## gaseous BCl2(dmp)⁺, doublet, cation of: dichloro(3-dimethylaminopropyl)borane
ωB97X-D3(BJ) results
C–B–N angle: 93 degrees
∠Cl–B–Cl: 119 degrees
smallest Cl–B–N bond angle: 115 degrees
maximum bond angle θ(Cl-B-N): 118 degrees